{"compound": "wurtzite aluminium nitride", "system": "complex formed by Zr substituting for Al and Zr substituting for Al, charge -1, spin 1/2, about Cs symmetry, nucleus: Al with 4 N at 1.88 to 1.90 Å, 5.4 Å from the atom with the most spin, mean of 2 alike", "method": "HSE06", "aluminum-27 nuclear quadrupole coupling eQV_zz/h [MHz]": 1.75, "asymmetry parameter of the electric-field-gradient (EFG) tensor": 0.24, "N↑ − N↓ in the atom's Voronoi cell [electrons]": 0.002, "spin-up minus spin-down s occupation in the atom's PAW sphere [electrons]": 0.001, "atomic p spin population ρp (PAW sphere) [electrons]": 0.001}
{"compound": "α-Al2O3", "space_group": "R-3c", "system": "Zr on Al's site next to interstitial H, charge -2, spin 1, about C3 symmetry, nucleus: Al with 6 O at 1.83 to 2.02 Å, 3.44 Å from the atom with the most spin, mean of 3 alike", "method": "DD-PBE0 on HSE06 geometries", "aluminum-27 nuclear quadrupole coupling eQV_zz/h [MHz]": -7.82, "N↑ − N↓ in the atom's Voronoi cell [electrons]": 0.004}